When a (10-10) slab of NiCo5Fe6 (P-3m1, trigonal) (t_film = 6.9 Å) is calculated with DFT-HSE06 (remark: doubtful: the result may have an error that comes from the set-up or the analysis), the max. atomic spin moment ms is 3.384 μB.